First-principles data

We ran r²SCAN on CuGaSeS [I212121] and found that its mass per unit volume is 5.04 g cm⁻³, its energy above the convex hull of competing phases is 8 meV/atom and its cohesive energy (E_coh) is 3.69 eV per atom. When tetragonal LiTi2In2 [I4/mmm] is calculated with PBE, the mass per unit volume is 5.84 g cm⁻³, the energy above the convex hull of competing phases is 42 meV/atom, the cohesive energy (E_coh) is 3.52 eV per atom and the density of states at the Fermi level is 0.82 per eV per atom. We ran r²SCAN on LuCoSi3 [Cmmm] and found that its mass per unit volume is 6.77 g cm⁻³, its energy above the convex hull of competing phases is 10 meV/atom, its cohesive energy (E_coh) is 5.21 eV per atom and its density of states at the Fermi level is 0.44 per eV per atom. When monoclinic Ti2O4·3H2O [C2] is calculated with r²SCAN+rVV10, the mass per unit volume is 2.89 g cm⁻³, the energy above the convex hull of competing phases is 30 meV/atom and the cohesive energy (E_coh) is 4.88 eV per atom. We ran r²SCAN on NaW2N2F7 [Cm] and found that its mass per unit volume is 5.23 g cm⁻³, its energy above the convex hull of competing phases is 81 meV/atom and its cohesive energy (E_coh) is 4.97 eV per atom. Experiment gives SnI2 (C2/m) a density of 5.28 g/cm³ (298 K). We ran optB86b-vdW on trigonal SnI2 (tin(II) iodide) [P-3m1] and found that its mass per unit volume is 5.09 g cm⁻³ and its energy above the convex hull of competing phases is -254 meV/atom. When rhombohedral V2ZnC [R-3m] is calculated with r²SCAN, the mass per unit volume is 6.33 g cm⁻³, the energy above the convex hull of competing phases is 26 meV/atom, the cohesive energy (E_coh) is 5.02 eV per atom and the density of states at the Fermi level is 0.54 per eV per atom. When LaB3C3 clathrate is calculated with r²SCAN, the mass per unit volume is 5.81 g cm⁻³, the energy above the convex hull of competing phases is 306 meV/atom and the cohesive energy (E_coh) is 6.61 eV per atom. When tetragonal HfTiSi [P4/nmm] is calculated with r²SCAN, the mass per unit volume is 8.19 g cm⁻³, the cohesive energy (E_coh) is 6.02 eV per atom and the density of states at the Fermi level is 0.475 per eV per atom. When cubic CsNaPdBr6 [F-43m] (spin-unpolarized) is calculated with r²SCAN+rVV10, the mass per unit volume is 3.99 g cm⁻³ and the cohesive energy (E_coh) is 2.62 eV per atom. We ran r²SCAN+rVV10 on InCrS3 [R3c] and found that its mass per unit volume is 4.55 g cm⁻³, its energy above the convex hull of competing phases is 49 meV/atom and its cohesive energy (E_coh) is 3.99 eV per atom. When rhombohedral LaCo4Si3P9 [R3] is calculated with r²SCAN, the mass per unit volume is 5.08 g cm⁻³, the cohesive energy (E_coh) is 4.56 eV per atom and the density of states at the Fermi level is 0.013 per eV per atom. When NbPt [P4/mmm] is calculated with r²SCAN, the mass per unit volume is 14.80 g cm⁻³, the energy above the convex hull of competing phases is -56 meV/atom, the cohesive energy (E_coh) is 6.77 eV per atom and the density of states at the Fermi level is 0.56 per eV per atom. In experiments on IF7 (I, orthorhombic, Aea2), the density is 3.62 g/cm³ (128 K). When orthorhombic IF7 (iodine heptafluoride) [Pmn21] is calculated with r²SCAN+rVV10, the mass per unit volume is 3.93 g cm⁻³ and the cohesive energy (E_coh) is 2.43 eV per atom. We ran r²SCAN on Ba6InN2 [P-6m2] and found that its mass per unit volume is 4.38 g cm⁻³, its energy above the convex hull of competing phases is 16 meV/atom, its cohesive energy (E_coh) is 3.21 eV per atom and its density of states at the Fermi level is 0.63 per eV per atom. We ran r²SCAN+rVV10 on trigonal Cu2AgAu7AlO2 [P3m1] and found that its mass per unit volume is 14.67 g cm⁻³ and its density of states at the Fermi level is 0.204 per eV per atom. We ran r²SCAN+rVV10 on orthorhombic Tl2PdSe2 [Pbam] and found that its mass per unit volume is 8.82 g cm⁻³, its energy above the convex hull of competing phases is -4 meV/atom and its cohesive energy (E_coh) is 3.34 eV per atom. We ran r²SCAN on orthorhombic CsPdTlAs2 [Pmma] and found that its mass per unit volume is 6.01 g cm⁻³, its energy above the convex hull of competing phases is 66 meV/atom and its cohesive energy (E_coh) is 2.90 eV per atom. When MoAs2Te2 [P3m1] is calculated with r²SCAN, the mass per unit volume is 6.02 g cm⁻³, the energy above the convex hull of competing phases is 0 meV/atom and the cohesive energy (E_coh) is 3.36 eV per atom. When cubic La2MgTl [Fm-3m] is calculated with r²SCAN, the mass per unit volume is 6.70 g cm⁻³, the cohesive energy (E_coh) is 3.26 eV per atom and the density of states at the Fermi level is 0.991 per eV per atom. In the lab, NaAsS2 (monoclinic, P21/c) shows a density of 2.86 g/cm³ (directly measured density). We ran PBEsol on orthorhombic NaAsS2 [Fdd2] and found that its mass per unit volume is 3.20 g cm⁻³. We ran r²SCAN on orthorhombic ErMgGa3 [Cmcm] and found that its mass per unit volume is 6.61 g cm⁻³, its energy above the convex hull of competing phases is 5 meV/atom and its density of states at the Fermi level is 0.35 per eV per atom. When trigonal GeSb2O6 [P312] is calculated with r²SCAN+rVV10, the mass per unit volume is 6.21 g cm⁻³ and the cohesive energy (E_coh) is 4.55 eV per atom. We ran r²SCAN+rVV10 on hexagonal RbP4O6Br [P6/mmm] and found that its mass per unit volume is 3.39 g cm⁻³, its energy above the convex hull of competing phases is 135 meV/atom and its cohesive energy (E_coh) is 4.51 eV per atom.